Computed values

4H-silicon carbide, O–Sc defect pair (O(C)–Sc(Si)), in its lowest form at each charge
functional: DFT-HSE06
remark: not checked against measurements
formation energy relative to the unstrained crystal at -1.5% hydrostatic volume strain, charge +1, Fermi energy at the valence band edge: 136 meV
formation energy relative to the unstrained crystal at +1.5% hydrostatic volume strain, charge +1, Fermi energy at the valence band edge: -134 meV
change in defect formation energy at -2% biaxial strain in the (001) plane for charge state +1, with the Fermi level at the VBM: 524 meV
change in defect formation energy at +2% biaxial strain in the (001) plane for charge state +1, with the Fermi level at the VBM: -384 meV
E_form(ε = -1%) − E_form(ε = 0), uniaxial σ ∥ [100], q = +1, EF = EV, lowest-energy orientation: 113 meV
E_form(ε = +1%) − E_form(ε = 0), uniaxial σ ∥ [100], q = +1, EF = EV, lowest-energy orientation: -78 meV

monoclinic gallium(III) oxide, Fe–Ge defect pair (Fe(Ga)–Ge(Ga)), in its lowest form at each charge
functional: DFT-HSE06
remark: the pair may not be bound; the supercell may bias an open shell's anisotropy; not checked against measurements
formation energy relative to the unstrained crystal at -1.5% hydrostatic volume strain, charge +2, Fermi energy at the valence band edge: -25 meV
formation energy relative to the unstrained crystal at +1.5% hydrostatic volume strain, charge +2, Fermi energy at the valence band edge: 21 meV
change in defect formation energy at -2% biaxial strain in the (001) plane for charge state +2, with the Fermi level at the VBM: -75 meV
change in defect formation energy at +2% biaxial strain in the (001) plane for charge state +2, with the Fermi level at the VBM: 246 meV
formation energy change ΔE_form at the VBM for defect charge +2 (uniaxial stress ∥ [100], -1% strain): -34 meV
formation energy change ΔE_form at the VBM for defect charge +2 (uniaxial stress ∥ [100], +1% strain): 33 meV

alpha-quartz silicon dioxide, C–Na defect pair (C(Si)–Naᵢ), in its lowest form at each charge
functional: DFT-HSE06
remark: the pair may not be bound; the supercell may bias an open shell's anisotropy; not checked against measurements
formation energy relative to the unstrained crystal at -1.5% hydrostatic volume strain, charge +2, Fermi energy at the valence band edge: -10 meV
formation energy relative to the unstrained crystal at +1.5% hydrostatic volume strain, charge +2, Fermi energy at the valence band edge: 25 meV
change in defect formation energy at +2% biaxial strain in the (001) plane for charge state +2, with the Fermi level at the VBM: 81 meV
E_form(ε = -1%) − E_form(ε = 0), uniaxial σ ∥ [100], q = +2, EF = EV, lowest-energy orientation: -72 meV
E_form(ε = +1%) − E_form(ε = 0), uniaxial σ ∥ [100], q = +2, EF = EV, lowest-energy orientation: -23 meV